r²SCAN+rVV10 run on α-cristobalite SiO2(101) with 4.9 single silanols per nm², O atom (in BCl3HHfO2; bonded to H, B and Hf) of the adsorbed product of the step B-O-H* + HfCl4 → B-O-HfCl3* + HCl (earlier: BCl3 binds at O-H and loses Cl as HCl, then H2O replaces the grafted group's Cl with OH, releasing HCl (twice)), coverage 0.61 per nm² (remark: the product may have lower forms) finished: internuclear distance of the oxygen-hydrogen bond = 0.96 Å, internuclear distance of the oxygen-boron bond = 1.41 Å, internuclear distance of the oxygen-hafnium bond = 2.33 Å, z − z(top heavy atom of the adsorbate-free surface) = 1.5 Å
r²SCAN+rVV10 run on bare, unpassivated (0001) surface of the α polymorph of Al2O3, O atom (bonded to H and C; donating an H bond to O) of intact adsorbed CF3COOH, at a coverage of 0.73/nm² (remark: at best metastable, as a reacted form is lower; a bond of the surface opens) finished: internuclear distance of the oxygen-hydrogen bond = 1.00 Å, internuclear distance of the oxygen-carbon bond = 1.35 Å, H···O distance as donor D in D–H···O = 1.62 Å, z − z(top heavy atom of the adsorbate-free surface) = 2.1 Å
r²SCAN+rVV10 run on monoclinic HfO2(-111) hydroxylated to 2.3 bridged and 2.3 terminal OH groups/nm², surface O atom (bonded to 2 H and Hf; donating an H bond to F; 0.2 Å above the adsorbate-free surface's top heavy atom) beside intact adsorbed hexafluorobutadiene, at a coverage of 0.76/nm² (remark: a bond of the surface opens) finished: internuclear distance of the oxygen-hydrogen bond = 0.97 Å, internuclear distance of the oxygen-hafnium bond = 2.28 Å, H···F distance as donor D in D–H···F = 1.89 Å
r²SCAN+rVV10 run on OH-terminated amorphous InGaZnO4 (6.9 OH nm⁻²), surface O atom (bonded to H and Ga, and to In of the adsorbate; donating an H bond to O; 1.7 Å below the adsorbate-free surface's top heavy atom) beside the adsorbed product of the step O-In(NMe2)2* + H2O → O-In(NMe2)(OH)* + HNMe2 (earlier: In(NMe2)3 monomer binds at O-H and loses NMe2 as HNMe2), at a coverage of 0.86/nm² (remark: one small patch, and a learned potential made the glass; the surface is metastable, as it has a lower form; the product may have lower forms) finished: internuclear distance of the oxygen-hydrogen bond = 0.98 Å, internuclear distance of the oxygen-gallium bond = 2.03 Å, d(O–In_ads) = 2.09 Å, H···O distance as donor D in D–H···O = 1.80 Å
r²SCAN+rVV10 run on OH/H-terminated Si(100)-(2×1) (one of each per dimer, all OH on the same side of the dimer row), surface O atom (bonded to H and Si, and to Hf of the adsorbate; donating an H bond to O; level with the adsorbate-free surface's top heavy atom) beside intact adsorbed HfI4, at a coverage of 0.85/nm² finished: internuclear distance of the oxygen-hydrogen bond = 1.00 Å, internuclear distance of the oxygen-silicon bond = 1.77 Å, d(O–Hf_ads) = 2.17 Å, H···O distance as donor D in D–H···O = 1.78 Å